At the vdW-DF2 level, Mg$_3$CdZn$_4$O$_8$ [Pm, #6] shows a reciprocal of the direction-averaged inverse hole effective mass of 0.837 m_e. According to DFT-PBE, CdZn$_2$Se$_3$ [P3m1, #156] (+1% strain applied along the [11-20] axis) has a reciprocal of the direction-averaged inverse hole effective mass of 0.248 m_e, an energy relative to the unstrained structure of 0.446 meV/atom and a tension-positive uniaxial stress of 0.554 GPa. At the PBE+D3(BJ) level, InGa3S4 [P3m1] shows a reciprocal of the direction-averaged inverse hole effective mass of 0.353 m_e. As measured, unstrained TiO2 (anatase, I41/amd) has a hole mass of 0.8 m_e (298 K). According to LAK, brookite TiO$_2$ (under biaxial strain of -0.5% in the (001) plane) has a reciprocal of the direction-averaged inverse hole effective mass of 1.483 m_e. At the DFT-r2SCAN level, InGa$_3$Al$_2$As$_6$ [P3m1, #156] shows a reciprocal of the direction-averaged inverse hole effective mass of 0.220 m_e. At the rev-vdW-DF2 level, ordered Hf$_{0.5}$Zr$_{0.5}$Cl$_4$ [P2, #3] (remark: doubtful) shows a reciprocal of the direction-averaged inverse hole effective mass of 1.953 m_e. According to DFT-PBE, Cs$_2$RbBiF$_6$ [Fm-3m, #225] has a reciprocal of the direction-averaged inverse hole effective mass of 1.303 m_e. According to DFT-r2SCAN, Pb$_3$Ti$_2$SnO$_9$ [Cm, #8] has a reciprocal of the direction-averaged inverse hole effective mass of 0.666 m_e.